First-principles data

Crystal; Space group; System; Method; Result
Sr2ZrTiO6; P4/mmm; -; PBEsol0; calculated band gap 4.04 eV
niobium iron antimonide (NbFeSb); F-43m; +1.5% uniaxial strain along [001]; PET-OMat-S (machine-learned potential); volume per atom 17.8 Å^3/atom